{"compound": "C12H9ClN4O3", "space_group": "Cc", "method": "r²SCAN+rVV10", "mean Bader basin volume (C) [Å³]": 9.9, "mean Bader basin volume (H) [Å³]": 5.3, "mean Bader basin volume (O) [Å³]": 16.9, "mean Bader basin volume (N) [Å³]": 11.8, "mean Bader basin volume (Cl) [Å³]": 31.1}